At the r2SCAN+rVV10 level, a surface Si atom (bonded to O, Si and Ge, and to C of the adsorbate; 1.4 Å below the adsorbate-free surface's top heavy atom) beside reacted ZnEt2 (split into C2H5Zn (on Ge and O) and C2H5 (on Si)) on Si0.5Ge0.5(100) slab with one Si-bound OH and one Ge-bound H per dimer, alternating between the two sides of the row (adsorbed at a surface density of 0.82 × 10¹⁴ per cm²) (remark: one random arrangement of the alloy; other products may be lower) shows a bond length Si-O of 1.71 Å, a bond length Si-Si of 2.36 Å, a bond length Si-Ge of 2.41 Å and a bond length Si-C (to the adsorbate) of 1.87 Å.
According to r2SCAN+rVV10, a surface Si atom (bonded to O and 2 C, and to O of the adsorbate; 1.8 Å below the adsorbate-free surface's top heavy atom) beside reacted MeCHO (turned into C3H7O (with CH3 from the slab, on Si)) on OSiMe3- and OH-terminated amorphous SiO2 (2.1 and 2.1 per nm², respectively) (adsorbed at a surface density of 0.69 × 10¹⁴ per cm²) (remark: one small patch, and a learned potential made the glass; the surface is metastable, as it has a lower form; other products may be lower) has a bond length Si-O of 1.65 Å, a shortest bond length Si-C of 1.84 Å, a longest bond length Si-C of 1.86 Å and a bond length Si-O (to the adsorbate) of 1.64 Å.
At the r²SCAN level, an interstitial Cu atom paired with a Si atom occupying a Hf lattice site (Cu(i)–Si(Hf)) in baddeleyite-type hafnium dioxide (q = +2, point group C1) shows a bond length Si-O (the shortest at the defect) of 1.659 Å and a net spin moment of 1 μB.
According to r2SCAN+rVV10, a Si atom (bonded to O and 3 C) of intact adsorbed SiMe3(OH) on uncovered (110) face of molybdenum (adsorbed at a surface density of 0.89 × 10¹⁴ per cm²) has a bond length Si-O of 1.71 Å, a shortest bond length Si-C of 1.85 Å, a longest bond length Si-C of 1.86 Å and a height above the adsorbate-free surface's top heavy atom of 3.8 Å.